At the DFT-r2SCAN level, YbCmV2O8 (space group I-4m2) shows a net magnetic moment of 6 μB per formula unit and a spontaneous magnetization of 0.43 T.
According to r²SCAN+rVV10, C16H20FeN14S2 (space group P-1) has an average Fe Bader charge of 1.35 e, an average C Bader charge of 0.68 e, an average N Bader charge of -1.03 e, an average H Bader charge of 0.10 e and an average S Bader charge of 0.13 e.
According to r²SCAN+U, MnAs2O7 (space group P21) has a convex hull distance ΔE_hull of 15 meV atom⁻¹ and a D_calc of 4.00 g/cc.
According to DFT-r2SCAN, BaSr3Au (space group Pm-3m) has a Ba 5p PDOS per atom integrated over occupied states of 6.0, a centroid of the occupied Ba 5p PDOS (E_F = 0) of -14.95 eV, an Au 5d PDOS per atom integrated over occupied states of 9.9 and a centroid of the occupied Au 5d PDOS (E_F = 0) of -4.95 eV.